DFT results

compound, symmetry, case, theory, remark, result
Pd2Te3S(001) surface, "P21, no. 4", -, r2SCAN+rVV10, -, surface energy γ 0.22 J m⁻²
nickel molybdenum nitride NiMoN2, "P63/mmc, no. 194", -, r2SCAN, -, shear modulus G 157 GPa; Young's modulus of elasticity 398 GPa
indium aluminum antimonide InAl3Sb4, "Pmn21, no. 31", H_i center, "the study of a defect (r2SCAN, against HSE06's band edges)", -, defect formation enthalpy at mid-gap E_F under the growth conditions most favourable to the defect 1.69 eV
cesium barium nickel telluride Cs8BaNi5Te10, "Cm, no. 8", -, r2SCAN+rVV10, -, shear modulus G 10 GPa; Young's modulus of elasticity 27 GPa
potassium cadmium fluoride KCdF3, "Pnma, no. 62", start: r²SCAN, G0W0 from r2SCAN, -, lowest direct r2SCAN+G0W0 bandgap 7.93 eV; energy of the minimum direct gap above E_g in r²SCAN-based G₀W₀ 0.04 eV
platinum ruthenium telluride PtRuTe4, "P21/c, no. 14", -, r2SCAN+rVV10, -, volume 23.1 Å³ per atom
Ag3Pb2Ge3P6(111) surface, "I-43m, no. 217", -, r2SCAN, may be polar, surface energy γ 0.79 J m⁻²
AlP, P63, -, r2SCAN, -, net magnetization 0.00 μB per atom
tantalum cobalt boride TaCoB2, "Pnma, no. 62", -, r2SCAN, -, shear modulus G 194 GPa; Young's modulus of elasticity 483 GPa
TiO(NO3)2, P31, -, r2SCAN+U+rVV10, -, volumetric mass density 3.03 g/cc; E_hull (compound itself excluded from the hull) 96 meV per atom
chromium titanium nitride CrTi2N3, "C2/m, no. 12", (131)-oriented surface, r2SCAN, -, surface energy γ 1.34 J m⁻²
wolframite-type InTaO4, -, -, r2SCAN, -, volumetric mass density 8.23 g/cc; E_hull (compound itself excluded from the hull) -59 meV per atom; atomization energy per atom 6.22 eV per atom
Dy3InSe6, Pnnm, -, r2SCAN, -, volumetric mass density 7.37 g/cc; E_hull (compound itself excluded from the hull) 29 meV per atom
magnesium scandium hafnium telluride MgSc2HfTe6, "C2/m, no. 12", -, r2SCAN+rVV10, -, B_0 33 GPa
hafnium tin nitride Hf4Sn2N3, "R-3m, no. 166", -, r2SCAN, -, net magnetization 0.00 μB per atom
Li3Sb(OH)6Cl2, "R-3m, no. 166", -, HSE06, -, calculated energy band gap 4.96 eV